First-principles data

Within DFT-HSE06, the (11-20) surface of Pb3Sn2Se4Te (space group R3m) (4.3 Å film) is found to have a mean nearest-neighbour (NN) spacing of 2.806 Å, a film thickness (nucleus to nucleus) of 2.204 Å and a separation of the closest pair of atoms of 2.725 Å. Nb substituting for Pt in Ba4PtO6 (space group R-3c) (1 in 4) was studied in r2SCAN+rVV10, where its ΔE_sub equals -5.90 eV. the (100) CaMg₂Cu₄ surface (space group I4/mmm) (9.9 Å thick film) was studied in r2SCAN+rVV10 (remark: doubtful: it includes the strain energy of another functional's geometry), where its surface energy equals 1.41 J/m^2. ordered Rb₀.₅K₀.₅N₃ (space group I422) was studied in DFT-PBEsol, where its longitudinal wave velocity of the polycrystalline aggregate equals 3.802 km s⁻¹, its transverse wave speed c_T in a polycrystalline solid equals 2.114 km s⁻¹ and its Debye temperature (elastic) equals 270.9 K.